First-principles data

tetragonal Rh2TaGa (I4/mmm, #139) / DFT-r2SCAN / net magnetic moment μ: 0.00 Bohr magnetons per atom
orthorhombic MnIr2 (Immm, #71) / DFT-r2SCAN / net magnetic moment μ: 0.00 Bohr magnetons per atom
ZrSb (Cmcm) / vdW-DF3-opt2 / net magnetic moment μ: 0.00 Bohr magnetons per atom
orthorhombic LaGe (lanthanum monogermanide) (Pnma, #62) / DFT-PBEsol / net magnetic moment μ: 0.00 Bohr magnetons per atom
YZr3Al8 (R3m) / DFT-r2SCAN (remark: the magnetic order is undecided) / net magnetic moment μ: 0.04 Bohr magnetons per atom
Pr10Sb3Te3 (P-62m) / r²SCAN+rVV10 (remark: 4f moments left out) / net magnetic moment μ: 0.00 Bohr magnetons per atom
Pb3S2Br2 (C2/m) / optB86b-vdW / net magnetic moment μ: 0.00 Bohr magnetons per atom
orthorhombic Hg2ZnSe2S (Cmc2_1, #36) / r²SCAN+rVV10 / net magnetic moment μ: 0.00 Bohr magnetons per atom
uklonskovite (NaMg(SO4)F·2H2O) / DFT-HSE06 / net magnetic moment μ: 0.00 Bohr magnetons per atom
calcite-type lutetium borate / DFT-r2SCAN / net magnetic moment μ: 0.00 Bohr magnetons per atom
triclinic Zn2Cr5(PO4)6 (P-1, #2) / r²SCAN+U / net magnetic moment μ: 0.00 Bohr magnetons per atom
rhombohedral NiCu7 (R-3m, #166) / DFT-r2SCAN (remark: the magnetic order is undecided) / net magnetic moment μ: 0.05 Bohr magnetons per atom
tetragonal Hf2Pd2In (P4/mbm, #127) / DFT-PBEsol / net magnetic moment μ: 0.00 Bohr magnetons per atom
rhombohedral Ho2MnOs3 (R-3m, #166) / DFT-r2SCAN (remark: 4f moments left out) / net magnetic moment μ: 0.52 Bohr magnetons per atom
monoclinic CaCrTeO6 (Cc, #9) / r²SCAN+U / net magnetic moment μ: 0.00 Bohr magnetons per atom
wurtzite BeTe (P63mc) / DFT-r2SCAN / net magnetic moment μ: 0.00 Bohr magnetons per atom